crystal & space group & functional & remark & formation energy from the elements [eV/atom] & observed \\
\hline
CaZnGe2O6 & P4/mmm & MACE-MPA-0 (machine-learned potential) & - & -1.76 & - \\
GaAl2NAs2 & P3m1 & PET-MAD-S 1.6 (machine-learned potential) & - & -0.42 & - \\
HfSi2N4 & P21/m & MACE-MPA-0 (machine-learned potential) & - & -1.18 & - \\
SbSeBr & Pnma & MACE-MPA-0+D3(BJ) (machine-learned potential) & - & -0.60 & - \\
Ti3Ta3C4N2 & P4mm & optB88-vdW & doubtful: it includes the strain energy of another functional's geometry & -1.19 & - \\
CuFeCr4S8 & F-43m & GGA-PBE & not the ground state & -0.62 & - \\
CrFeB8 & C2/m & PET-OMat-S (machine-learned potential) & - & -0.21 & - \\
Ge3Si2C & P3m1 & RPBE & doubtful: it includes the strain energy of another functional's geometry & 0.39 & - \\
Cu5Pt3Ni2 & P2/m & MACE-MPA-0 (machine-learned potential) & - & -0.06 & - \\
Zr3Si3N8 & R3 & SevenNet-l3i5 (machine-learned potential) & - & -1.11 & - \\
calcite calcium carbonate & R-3c & SCAN & doubtful: it includes the strain energy of another functional's geometry & -2.50 & formation enthalpy -1206.9 kJ/mol (calcite, 298 K) \\
Pb4S2SeTe & R3m & GGA-PBEsol & doubtful: it includes the strain energy of another functional's geometry & -0.55 & - \\